DFT results

P-4m2 phase of GaAlAs2 in which carbon substitutes for 6.25% of the arsenic atoms (1.4×10²¹ dopants per cm³), ordered alloy supercell, periodic charge-neutral doping, pristine r2SCAN lattice constants, SOC not included; r²SCAN (remark: not checked against measurements); Fermi energy measured down from the top of the valence band in the dopant-free host with as many holes and a uniform neutralizing background: 0.285 eV
Sb-doped 2H-WSe2 (P63/mmc) with 2.08% of Se sites substituted (6.7×10²⁰ cm⁻³), neutral dopants periodically arranged in the layered bulk, cell fixed to the undoped r2SCAN+rVV10 one, spin-orbit interaction omitted; r2SCAN on r2SCAN+rVV10 geometries (remark: not checked against measurements; the sampled k-points may miss some valleys); Fermi energy measured down from the top of the valence band in the dopant-free host with as many holes and a uniform neutralizing background: 0.293 eV
F-43m phase of AlP with Cd-for-Al substitution at 6.25% of the Al positions (doping level 1.5×10²¹ cm⁻³), neutral dopants on a regular lattice, r2SCAN cell of the dopant-free crystal, SOC off; r²SCAN (remark: not checked against measurements); valence band maximum relative to the Fermi level: 0.157 eV; height of the conduction-band minimum (CBM) above the Fermi energy: 1.984 eV
P-4m2 phase of Si3Ge in which thallium substitutes for 12.5% of the germanium atoms (1.5×10²¹ dopants per cm³), ordered alloy supercell, periodic charge-neutral doping, pristine r2SCAN lattice constants, SOC not included; r²SCAN (remark: not checked against measurements); valence band maximum relative to the Fermi level: 0.402 eV; height of the conduction-band minimum (CBM) above the Fermi energy: 0.674 eV
F-43m phase of SiGe with Mg-for-Ge substitution at 6.25% of the Ge positions (doping level 1.5×10²¹ cm⁻³), ordered alloy supercell, periodic charge-neutral doping, pristine r2SCAN lattice constants, SOC not included; TASK on r2SCAN geometries (remark: not checked against measurements); Fermi level depth below the valence band maximum (undoped host, rigid-band approximation, same hole concentration): 0.744 eV; g(EF) of the undoped host in the rigid-band model at equal hole concentration: 7e+21 per eV per cm³
GaSb (F-43m) at a substitutional Zn doping level of 2.7×10²⁰ cm⁻³ (Ga-site dopant fraction x = 1.56%), periodically arranged neutral impurities, cell dimensions from r2SCAN+rVV10 for the undoped crystal, no spin-orbit interaction; LAK on r2SCAN geometries (remark: not checked against measurements); Fermi energy measured down from the top of the valence band in the dopant-free host with as many holes and a uniform neutralizing background: 0.164 eV
GaP (F-43m) with Be on 6.25% of the Ga sites (1.5×10²¹ cm⁻³), periodic array of neutral dopants, at the undoped r2SCAN lattice, no spin-orbit coupling; HSE06 on r2SCAN geometries (remark: not checked against measurements); Fermi level depth below the valence band maximum (undoped host, rigid-band approximation, same hole concentration): 0.341 eV; g(EF) of the undoped host in the rigid-band model at equal hole concentration: 7.1e+21 per eV per cm³
GaAlAs2 (space group P-4m2) in which Zn replaces 6.25% of the Al atoms (6.8×10²⁰ cm⁻³), ordered alloy supercell, periodic charge-neutral doping, pristine r2SCAN lattice constants, SOC not included; r²SCAN (remark: not checked against measurements); Fermi level depth below the valence band maximum (undoped host, rigid-band approximation, same hole concentration): 0.186 eV; g(EF) of the undoped host in the rigid-band model at equal hole concentration: 5.9e+21 per eV per cm³
F-43m phase of BAs with C-for-As substitution at 3.12% of the As positions (doping level 1.1×10²¹ cm⁻³), neutral dopants on a regular lattice, r2SCAN cell of the dopant-free crystal, SOC off; r²SCAN (remark: not checked against measurements); Fermi energy measured down from the top of the valence band in the dopant-free host with as many holes and a uniform neutralizing background: 0.390 eV